{"compound": "tetragonal ZrOSe", "space_group": "P4/nmm, #129", "system": "(1 0 0) face, 5.5 Å slab", "method": "PBEsol", "specific surface energy [J/m2]": 1.13}
{"compound": "hexagonal SiSn", "space_group": "P-6m2, #187", "system": "(0001) face, 13.9 Å film with H-terminated surfaces", "method": "r²SCAN", "electron affinity (EA) [eV]": 3.96}